With ωB97X-D3(BJ), we obtain for an intermediate of the gas-phase ligand exchange Ir(acac)(CO)2 + SiCl4 → IrCl(CO)2 + SiCl3OC(CH3)(CHC(CH3)(O)) (singlet, with both the old and the new bonds; acac: acetylacetonate) a r_Ir–O (bond cleaved in the reaction) of 2.14 Å, a MBO(Ir–O) for the bond broken during the reaction of 0.24, a r_Si–Cl (bond cleaved in the reaction) of 2.35 Å, a MBO(Si–Cl) for the bond broken during the reaction of 0.64, an Ir-Cl internuclear distance for the bond formed in going from reactants to products of 2.36 Å and an iridium-chlorine bond order from Mayer analysis for the bond that the reaction forms of 0.55. Calculations on F at an interstitial site ($\mathrm{F_{i}}$) in rocksalt NZr (in the lowest form on its migration path) with RPBE (remark: not checked against measurements) yield a relaxation volume ΔV$_{rel}$ of 12.2 Å^3. Calculations on the H-H pair ($\mathrm{H_{i}}$–$\mathrm{H_{i}}$) in cubic MgO (Fm$\bar{3}$m) (charge +1, spin 1/2, about D2h symmetry, nucleus: H with 1 O at 1.11 Å, 1 H at 1.27 Å and 2 Mg at 1.91 Å, part of the defect, 1.11 Å from the atom with the most spin, mean of 2 alike) with DD-PBE0 on HSE06 geometries (remark: this charge is never the stable one) yield an A$_{iso}$(¹H) of 118 MHz, a ¹H anisotropic hyperfine constant b (A∥ = a + 2b) of 44.4 MHz and a ∫(ρ↑ − ρ↓) dV over the atom's Voronoi cell of 0.201 electrons. Calculations on a freestanding 3.98-nm-thick (0001)-oriented thin film of hexagonal MoP (P$\bar{6}$m2) (25 atomic layers, both faces Mo-terminated) with RPBE on rescaled r2SCAN geometries yield an electronic density of states at the Fermi energy, N(E$_F$) of 0.497 states/(eV atom). Calculations on Cl$_2$ adsorbed on the fluorinated α-Al$_2$O$_3$(0001) surface with a bridging F density of 15.3 nm⁻² (coverage 0.73 per nm², intact) with r2SCAN+rVV10 yield a q$_{ads}$ (Bader, net) of 0.01 e and an adsorption-induced vacuum level shift of -0.01 eV. With RPBE//rev-vdW-DF2, we obtain for Al(C2H5)3 adsorbed on Al-terminated θ-CuAl2(001) precovered with 2.2 dmap per nm² (1.83 nm² cell, dmap: 1-dimethylamino-2-propoxide) (remark: the same calculation in rev-vdW-DF2 missed its lab check on clean surfaces; the surface itself rearranges; it may split as it lands; the clean surface's cell may differ in width; it binds differently on the clean surface) a ΔE$_{ads}$ relative to the clean surface (positive = weaker adsorption) of 0.26 eV. Calculations on O interstitial in amorphous InGaZnO$_4$ (at a site where it rests at charge 0 as a peroxide ion, with O bonded to Ga at 2.00 Å, Zn at 2.28 Å, and O bonded to Ga at 1.93 Å, Zn at 2.14 Å, In at 2.43 Å) with DFT-r2SCAN (remark: a learned potential made the glass; not checked against measurements, and a related check on crystals missed; a single hole may be bound too weakly; one site in one model; includes a lasting rearrangement of the glass; a lower form of another sort isn't counted) yield a transition level ε(−/2−) measured down from the CBM of 1.24 eV and a transition level ε(−/2−) measured from the VBM of 0.01 eV. With optB88-vdW//rev-vdW-DF2, we obtain for the reaction Ni(CH3N(CH2)CH2CH(CH3)O)* → Ni* + CH3N(CH2)CH2CH(CH3)O* on Ni-terminated δ-Ni2Si(100) (axes b < a < c) (remark: this method puts whole depositions too far uphill) a ΔE$_r$ (each adsorbed species calculated separately) of -0.26 eV. With DFT-HSE06, we obtain for Ge on N's site in beta-Si3N4 (P63/m) (on the N site with 3 Si neighbours at a mean 1.74 Å, net spin 0 μB at charge +3 and 1 μB at charge +2, in a metastable form at charge +2) (remark: it has rearranged away from the named sites; one charge is never the lowest (negative U)) a transition level ε(3+/2+) measured from the VBM of 1.09 eV and a transition level ε(3+/2+) measured down from the CBM of 4.67 eV. Calculations on the gas-phase reaction SiH2Br2 → SiH2Br + Br with CCSD(T)//PBE0-D3(BJ) (remark: not checked against measurements) yield an enthalpy of reaction at 298 K of 382.7 kJ/mol. Calculations on a stack of α-In2Se3 (fourfold side down), α-In2Se3 (fourfold side up) and α-In2Se3 (fourfold side down) (bottom to top) in AbBcA BaCcB CaAbC stacking (sites lettered from the bottom, anions in capitals) with HSE06 on r2SCAN+rVV10 geometries (remark: not checked against measurements) yield a calculated band gap of 1.20 eV. With DFT-r2SCAN, we obtain for the Zn-O pair ($\mathrm{Zn_{Si}}$–$\mathrm{O_{i}}$) in diamond cubic Si (Fd$\bar{3}$m) (in its lowest form at each charge) a lowest eigenvalue of the elastic dipole tensor in charge state 0 (positive for lattice expansion) of -10.8 eV, a middle principal value of the elastic dipole tensor P$_{ij}$ at q = 0 (positive = expands the crystal) of 10.4 eV and an elastic dipole tensor, max. principal value (q = 0, > 0 for expansion) of 11.7 eV.